- langasite-type Sr3Fe3NbSi2O14: r2SCAN+U formation energy per atom -2.8 eV atom⁻¹